First-principles data

crystal  system  method  remark  result
gaseous InMe2(PH3)  name: dimethyl(phosphine)indium  ωB97X-D3(BJ)  -  distance from central In to ligand C 2.183 angstrom; In–P distance 2.783 angstrom; angle between two In–C bonds 120 deg; angle between the In–C and In–P bonds 96 deg
gaseous InMe2(NHtBu)  -  PBE0-D3(BJ)  -  In-L bond length (L bound through C) 2.154 angstrom; In-L bond length (L bound through N) 2.030 angstrom; intrinsic atomic orbital charge on the central In 0.97 e; Bader charge of the central In atom 1.33 e
gaseous InMe2(acac)⁺  doublet, cation of: (acetylacetonato)dimethylindium  ωB97X-D3(BJ)  -  distance from central In to ligand C 2.100 angstrom; distance from central In to ligand O 2.314 angstrom; angle between two In–C bonds 157 deg; angle between the In–C and In–O bonds 99 deg; angle between two In–O bonds 76 deg
transition state of the gas-phase ligand exchange In(CH3)3 + SiH3N(CH3)2 → In(N(CH3)2)(CH3)2 + SiH3CH3  singlet reaction channel  ωB97X-D3(BJ)  -  length of the In-C bond being cleaved 2.44 angstrom; Mayer bond index of the breaking In···C bond 0.41; length of the Si-N bond being cleaved 1.91 angstrom; Mayer bond index of the breaking Si···N bond 0.69; bond-forming In···N distance 2.18 angstrom; Mayer bond order (MBO) of the In–N bond being formed 0.42
gaseous InEt2Cl⁻  doublet, anion of: chlorodiethylindium  ωB97X-D3(BJ)  -  distance from central In to ligand C 2.216 angstrom; In–Cl distance 2.516 angstrom; angle between two In–C bonds 113 deg; min ∠C-In-Cl 100 deg; widest C–In–Cl angle 101 deg
gaseous InMe2(OAc)  name: (acetato)dimethylindium  ωB97X-D3(BJ)  -  distance from central In to ligand C 2.124 angstrom; distance from central In to ligand O 2.239 angstrom; angle between two In–C bonds 141 deg; angle between the In–C and In–O bonds 107 deg; angle between two In–O bonds 59 deg
gaseous InMe(OH)⁻  singlet, anion of: hydroxo(methyl)indium  ωB97X-D3(BJ)  -  In–C distance 2.300 angstrom; In–O distance 2.124 angstrom; angle between the In–C and In–O bonds 92 deg
gaseous InMe2(NMe2)⁺  doublet, cation of: (dimethylamido)dimethylindium  ωB97X-D3(BJ)  -  distance from central In to ligand C 2.098 angstrom; In–N distance 2.294 angstrom; angle between two In–C bonds 156 deg; angle between the In–C and In–N bonds 102 deg
gaseous In(tBu)3  -  PBE0-D3(BJ)  -  In-L bond length (L bound through C) 2.217 angstrom; intrinsic atomic orbital charge on the central In 0.81 e; Bader charge of the central In atom 1.16 e
gaseous InMe2(NSi2H6)⁺  doublet, cation of: (disilylamido)dimethylindium  ωB97X-D3(BJ)  -  distance from central In to ligand C 2.100 angstrom; In–N distance 2.272 angstrom; angle between two In–C bonds 158 deg; angle between the In–C and In–N bonds 101 deg
gaseous InMe2(SH)  name: dimethyl(sulfanyl)indium  ωB97X-D3(BJ)  -  distance from central In to ligand C 2.139 angstrom; In–S distance 2.392 angstrom; angle between two In–C bonds 132 deg; min ∠C-In-S 113 deg; widest C–In–S angle 115 deg
gaseous InMe(NH3)⁻  doublet, in loosely held pieces, anion of: ammine(methyl)indium  ωB97X-D3(BJ)  the ion is at best metastable  In–C distance 2.297 angstrom; In–N distance 3.284 angstrom